{"formula": "ordered Hf0.75Ti0.25O2", "sg": "#10", "xc": "DFT-PBE", "volume [Å^3/atom]": 12.3}